amorphous-phase HfSiO$_{4}$, reaction Hf-O + CH3OH → Hf-OCH3 + H-O of one molecule with one Hf-O bond, at one 2 Å bond picked for a low transition state, with the attacked Hf bonded to 6 O, and the leaving O to 1 Si and 1 Hf at an angle of 164° to the bond, with the molecule beside it, before it reacts | r2SCAN+rVV10 (remark: a learned potential made the glass; other bonds change too) | Hf···O separation of the attacked centre and the leaving atom: 2.01 Å | distance of the molecule's oxygen atom from the attacked hafnium atom: 3.56 Å | distance d(O–H) between the molecule's O and the H being transferred: 0.99 Å | O(leaving)–H(transferred) distance: 4.10 Å
amorphous-phase Hf$_{2}$Si$_{2}$O$_{5}$N$_{2}$, reaction Hf-O + H2 → Hf-H + H-O of one molecule with one Hf-O bond, at one 2.33 Å bond picked as typical, with the attacked Hf bonded to 5 O and 2 N, and the leaving O to 1 Si and 2 Hf at angles of 87° and 108° to the bond, in the product | r2SCAN+rVV10 (remark: a learned potential made the glass; other bonds change too; the attacked bond doesn't fully break) | Hf···O separation of the attacked centre and the leaving atom: 2.67 Å | Hf(attacked)–H(attacking, from the molecule) distance: 1.96 Å | attacking hydrogen–transferred hydrogen separation: 3.07 Å | O(leaving)–H(transferred) distance: 0.98 Å